Calculated properties

When a neutral In vacancy (site 1 of 4) in In2AlP2Sb (P3m1) (36-atom cell) is calculated with HSE (remark: doubtful), the total spin moment m<sub>s</sub> of the cell is 0.500 Bohr magnetons and the max. atomic spin moment m<sub>s</sub> is 0.067 Bohr magnetons.
When a Sb<sub>Te</sub> center in a sheet of GaTe (gallium monotelluride) (1 in 18) is calculated with HSE (remark: doubtful), the total spin moment m<sub>s</sub> of the cell is 1 Bohr magnetons.
We ran GGA-PBEsol on a neutral Ga<sub>i</sub> center in Ga<sub>2</sub>AlP<sub>3</sub> (P3m1) (36-atom cell) (remark: doubtful) and found that its total spin moment m<sub>s</sub> of the cell is 0.065 Bohr magnetons and its max. atomic spin moment m<sub>s</sub> is 0.003 Bohr magnetons.
We ran GGA-PBEsol on an As<sub>Se</sub> center in zinc-blende beryllium selenide (1 in 27) (remark: doubtful) and found that its total spin moment m<sub>s</sub> of the cell is 0.249 Bohr magnetons and its max. atomic spin moment m<sub>s</sub> is 0.042 Bohr magnetons.
We ran LAK on a neutral Li<sub>i</sub> center in LaYNb<sub>2</sub>O<sub>8</sub> (C2) (24-atom cell) and found that its total spin moment m<sub>s</sub> of the cell is 1 Bohr magnetons and its max. atomic spin moment m<sub>s</sub> is 0.435 Bohr magnetons.
We ran r²SCAN on an Al<sub>Ge</sub> center (site 2 of 2) in HfZrGe<sub>2</sub>O<sub>8</sub> (I-4) (1 in 4) and found that its total spin moment m<sub>s</sub> of the cell is 1 Bohr magnetons and its max. atomic spin moment m<sub>s</sub> is 0.117 Bohr magnetons.
We ran PBE+D3(BJ) on a Zn<sub>Ga</sub> center (next to 1 Ga and 3 Se) in Ga<sub>2</sub>SeS (P-6m2) (1 in 16) (remark: doubtful: the moment doesn't fit the electron count, so bands are partly filled on this k-mesh) and found that its total spin moment m<sub>s</sub> of the cell is 0.562 Bohr magnetons and its max. atomic spin moment m<sub>s</sub> is 0.047 Bohr magnetons.
We ran GGA-PBEsol on an O<sub>N</sub> center (next to 3 Ge) in Ge<sub>3</sub>Si<sub>3</sub>N<sub>8</sub> (P-6) (1 in 16) (remark: doubtful) and found that its total spin moment m<sub>s</sub> of the cell is 0.333 Bohr magnetons and its max. atomic spin moment m<sub>s</sub> is 0.025 Bohr magnetons.
When a neutral Cl vacancy defect (next to 1 Cd and 2 Mg) in a sheet of ordered Mg₀.₅Cd₀.₅Cl₂ (24-atom cell) is calculated with GGA-PBEsol, the total spin moment m<sub>s</sub> of the cell is 1 Bohr magnetons and the max. atomic spin moment m<sub>s</sub> is 0.245 Bohr magnetons.
We ran DFT-LDA on a neutral F<sub>i</sub> center in MgF<sub>2</sub> (magnesium difluoride) (Imma) (24-atom cell) and found that its total spin moment m<sub>s</sub> of the cell is 1 Bohr magnetons and its max. atomic spin moment m<sub>s</sub> is 0.470 Bohr magnetons.
We ran r²SCAN+D3(BJ) on a neutral B vacancy in RbBe2BO3F2 (R32) (36-atom cell) and found that its total spin moment m<sub>s</sub> of the cell is 3 Bohr magnetons and its max. atomic spin moment m<sub>s</sub> is 0.698 Bohr magnetons.
When a neutral Vac<sub>In</sub> center (site 1 of 6) in In<sub>3</sub>GaN<sub>4</sub> (P3m1) (48-atom cell) is calculated with GGA-PBE, the total spin moment m<sub>s</sub> of the cell is 3 Bohr magnetons and the max. atomic spin moment m<sub>s</sub> is 0.708 Bohr magnetons.
We ran DFT-LDA on a Mn<sub>Zn</sub> center (next to 1 S and 3 Te) in Cd<sub>3</sub>Zn<sub>2</sub>S<sub>4</sub>Te (Cm) (1 in 6) (remark: doubtful: the moment doesn't fit the electron count, so bands are partly filled on this k-mesh) and found that its total spin moment m<sub>s</sub> of the cell is 4.875 Bohr magnetons and its max. atomic spin moment m<sub>s</sub> is 3.802 Bohr magnetons.
We ran GGA-PBEsol on F substituting for O in rutile TiO2 (P42/mnm) (1 in 16) (remark: doubtful) and found that its total spin moment m<sub>s</sub> of the cell is 0.270 Bohr magnetons and its max. atomic spin moment m<sub>s</sub> is 0.034 Bohr magnetons.
We ran optB86b-vdW on a neutral C<sub>Si</sub> center (site 3 of 3) in V<sub>2</sub>Si<sub>3</sub>C<sub>5</sub> (P3m1) (40-atom cell) (remark: doubtful) and found that its total spin moment m<sub>s</sub> of the cell is 0.882 Bohr magnetons.
When Ni substituting for Fe in bcc Fe (Im-3m) (1 in 32) is calculated with GGA-PBEsol (remark: doubtful), the total spin moment m<sub>s</sub> of the cell is 67.7 Bohr magnetons.
We ran GGA-PBEsol on a neutral Cu<sub>i</sub> center in SiO<sub>2</sub> (silicon(IV) oxide) (C2) (36-atom cell) and found that its total spin moment m<sub>s</sub> of the cell is 1 Bohr magnetons and its max. atomic spin moment m<sub>s</sub> is 0.251 Bohr magnetons.
We ran r²SCAN+D3(BJ)-ATM on a Sb<sub>Si</sub> center in ScInSi<sub>2</sub>O<sub>7</sub> (C2) (1 in 6) and found that its total spin moment m<sub>s</sub> of the cell is 1 Bohr magnetons and its max. atomic spin moment m<sub>s</sub> is 0.226 Bohr magnetons.
When a neutral Vac<sub>Ca</sub> center in SrCaTi<sub>2</sub>O<sub>6</sub> (I-42m) (40-atom cell) is calculated with r²SCAN (remark: doubtful), the total spin moment m<sub>s</sub> of the cell is 2 Bohr magnetons.
When a neutral Co<sub>Li</sub> center in HT-lithium cobalt dioxide (under +2% of biaxial strain in the (0001) plane, 28-atom cell) is calculated with r²SCAN, the total spin moment m<sub>s</sub> of the cell is 30 Bohr magnetons and the max. atomic spin moment m<sub>s</sub> is 2.973 Bohr magnetons.
We ran r²SCAN on a B<sub>C</sub> center in BaCO<sub>3</sub> (barium carbonate) (C2/m) (25% B) (remark: doubtful) and found that its total spin moment m<sub>s</sub> of the cell is 1 Bohr magnetons and its max. atomic spin moment m<sub>s</sub> is 0.312 Bohr magnetons.
When a Bi<sub>Te</sub> center in MgTe (magnesium telluride) (F-43m) (1 in 16) is calculated with r²SCAN, the total spin moment m<sub>s</sub> of the cell is 1 Bohr magnetons and the max. atomic spin moment m<sub>s</sub> is 0.410 Bohr magnetons.
We ran rSCAN on a neutral Vac<sub>B</sub> center (site 1 of 2) in BN (boron nitride) (P-6m2) (48-atom cell) and found that its total spin moment m<sub>s</sub> of the cell is 3 Bohr magnetons and its max. atomic spin moment m<sub>s</sub> is 0.603 Bohr magnetons.
We ran PBEsol+D3(BJ) on a neutral Vac<sub>Zn</sub> center (site 1 of 3) in MgZnSe<sub>2</sub> (P3m1) (36-atom cell) (remark: doubtful: the moment doesn't fit the electron count, so bands are partly filled on this k-mesh) and found that its total spin moment m<sub>s</sub> of the cell is 1.826 Bohr magnetons and its max. atomic spin moment m<sub>s</sub> is 0.204 Bohr magnetons.
When a neutral Zn vacancy (4-fold site) in Ni3Zn2O8 (P63mc) (26-atom cell) is calculated with GGA-PBE, the total spin moment m<sub>s</sub> of the cell is 2 Bohr magnetons and the max. atomic spin moment m<sub>s</sub> is 0.266 Bohr magnetons.
We ran mBJ on a neutral Vac<sub>Si</sub> center in SnSi<sub>4</sub>C<sub>5</sub> (I-4) (30-atom cell) and found that its total spin moment m<sub>s</sub> of the cell is 2 Bohr magnetons and its max. atomic spin moment m<sub>s</sub> is 0.412 Bohr magnetons.
We ran GGA-PBE on Si substituting for N (next to 3 Al and 1 In) in In3GaAl2N6 (P3m1) (1 in 18) and found that its total spin moment m<sub>s</sub> of the cell is 0.996 Bohr magnetons and its max. atomic spin moment m<sub>s</sub> is 0.193 Bohr magnetons.
When a Hf<sub>Ta</sub> center in TaNbO<sub>5</sub> (Pmc2<sub>1</sub>) (1 in 4) is calculated with DFT-LDA (remark: doubtful), the total spin moment m<sub>s</sub> of the cell is 0.341 Bohr magnetons and the max. atomic spin moment m<sub>s</sub> is 0.055 Bohr magnetons.
When a Mn<sub>Li</sub> center (site 1 of 2) in β-lithium orthophosphate (8.33% Mn) is calculated with LDA+U, the total spin moment m<sub>s</sub> of the cell is 4.031 Bohr magnetons and the max. atomic spin moment m<sub>s</sub> is 4.031 Bohr magnetons.
We ran GGA-PBEsol on a neutral Vac<sub>O</sub> center (site 2 of 3) in Ruddlesden–Popper Ba<sub>3</sub>Zr<sub>2</sub>O<sub>7</sub> (24-atom cell) (remark: doubtful) and found that its total spin moment m<sub>s</sub> of the cell is 0.125 Bohr magnetons and its max. atomic spin moment m<sub>s</sub> is 0.005 Bohr magnetons.
When a neutral Vac<sub>Ga</sub> center in zinc gallium oxide spinel (28-atom cell) is calculated with GGA-PBE, the total spin moment m<sub>s</sub> of the cell is 3 Bohr magnetons and the max. atomic spin moment m<sub>s</sub> is 0.372 Bohr magnetons.
When a Bi<sub>Sn</sub> center in Mg<sub>2</sub>SnSiN<sub>4</sub> (C2) (1 in 4) is calculated with SCAN, the total spin moment m<sub>s</sub> of the cell is 1 Bohr magnetons and the max. atomic spin moment m<sub>s</sub> is 0.241 Bohr magnetons.